Computed values

Formula & Symmetry & Case & Theory & Result \\
\hline
PbBi2Te4 & - & 2D sheet & MACE-MPA-0 (machine-learned potential) & lowest zone-center optical phonon frequency (negative if imaginary) 24.93 1/cm \\
ordered Cd0.5Hg0.5Se & P3m1 & (0001) biaxial strain, ε = -0.5% & DFT-r2SCAN & out-of-plane strain normal to (0001) 0.453 % \\
Sc2ReO5 & P4/n & - & MACE-MPA-0 (machine-learned potential) & E_f -2.77 eV atom⁻¹ \\
Ca3Ag3PSb2 & P-6 & - & DFT-PBEsol & density 5.982 g cm⁻³; mean nearest-neighbor separation 2.815 Å; cell length a 7.252 Å; c-axis length 4.378 Å; average nearest-neighbor distance at the 9-coordinate Sb site 2.993 Å \\